{"compound": "In3VO6(111) slab", "space_group": "Ia-3", "method": "r2SCAN+U", "ionization potential (IP) [eV]": 4.81}
{"compound": "ordered CdTe0.5S0.5(010) slab", "space_group": "Cm", "method": "r2SCAN+rVV10", "ionization potential (IP) [eV]": 5.81}
{"compound": "Ba3SiO5", "space_group": "I4/mcm", "system": "(100) surface", "method": "r2SCAN+rVV10", "ionization potential (IP) [eV]": 3.48}
{"compound": "Ag2GeS3(100) slab", "space_group": "Cmc2_1", "method": "r2SCAN+rVV10", "ionization potential (IP) [eV]": 5.93}
{"compound": "Mg2GaSbN4(010) slab", "space_group": "Pc", "method": "r2SCAN", "ionization potential (IP) [eV]": 5.32}
{"compound": "CdAlSbS", "space_group": "R3m", "system": "(11-20) surface", "method": "r2SCAN+rVV10", "ionization potential (IP) [eV]": 5.29}
{"compound": "orthorhombic La2TiO5(210) slab", "method": "r2SCAN", "ionization potential (IP) [eV]": 6.10}
{"compound": "PbAl2O4(100) slab", "space_group": "Ama2", "method": "r2SCAN", "ionization potential (IP) [eV]": 6.42}
{"compound": "Li2Mn2Si4O11(011) slab", "space_group": "P-1", "method": "r2SCAN+U", "ionization potential (IP) [eV]": 4.02}
{"compound": "RbBiO3(0001) slab", "space_group": "R-3", "method": "r2SCAN", "ionization potential (IP) [eV]": 4.34}
{"compound": "AgZnPO4(10-10) slab", "space_group": "P6_3", "method": "r2SCAN", "ionization potential (IP) [eV]": 6.18}
{"compound": "Ba2OTe(001) slab", "space_group": "P4/nmm", "method": "r2SCAN", "ionization potential (IP) [eV]": 4.09}
{"compound": "In2TeSe2", "space_group": "I41md", "system": "(100) surface", "method": "r2SCAN+rVV10", "ionization potential (IP) [eV]": 5.39}
{"compound": "Ni2Mn3O8(100) slab", "space_group": "C2/m", "method": "r2SCAN+U", "ionization potential (IP) [eV]": 5.91}
{"compound": "ordered K0.5Na1.5Ga2Te3(10-1) slab", "space_group": "C2/m", "method": "r2SCAN+rVV10", "ionization potential (IP) [eV]": 4.66}
{"compound": "brannerite-type MgV2O6(001) slab", "method": "r2SCAN", "ionization potential (IP) [eV]": 7.42}
{"compound": "CaGa2Te4(011) slab", "space_group": "Cccm", "method": "r2SCAN", "ionization potential (IP) [eV]": 5.77}
{"compound": "Na2GeSe3(100) slab", "space_group": "P2_1/c", "method": "r2SCAN+rVV10", "ionization potential (IP) [eV]": 4.86}
{"compound": "Ba2ZnP2(010) slab", "space_group": "Ibam", "method": "r2SCAN+rVV10", "ionization potential (IP) [eV]": 2.61}
{"compound": "Ca2ZnAsN", "space_group": "P4/mmm", "system": "(101) surface", "method": "r2SCAN", "ionization potential (IP) [eV]": 3.00}
{"compound": "BaPd(SeO3)2(100) slab", "space_group": "C2/c", "method": "r2SCAN", "ionization potential (IP) [eV]": 5.53}
{"compound": "K2BaSnTe4(100) slab", "space_group": "I-42m", "method": "r2SCAN+rVV10", "ionization potential (IP) [eV]": 5.44}
{"compound": "Y2MnFeO6", "space_group": "P21/c", "system": "(010) surface", "method": "r2SCAN", "ionization potential (IP) [eV]": 4.74}
{"compound": "rhombohedral Tm2(CN2)3(01-12) slab", "method": "r2SCAN+rVV10", "remark": "4f levels left out", "ionization potential (IP) [eV]": 6.33}